We ran SevenNet-0 (machine-learned potential) on an Ag dopant on a Mg site (AgMg) in intermetallic Ba2MgAu3Zn4 (space group P-4m2) (sublattice concentration 1/4) and found that its substitution energy is 0.0 eV.
We ran PET-OMat-S (machine-learned potential) on a Cl dopant on a S site (ClS) (next to 3 Cr and 1 Mg) in Mg2InCr3S8 (magnesium indium chromium sulfide) (space group R-3m) (sublattice concentration 1/16) (remark: not the ground state) and found that its substitution energy is -0.2 eV.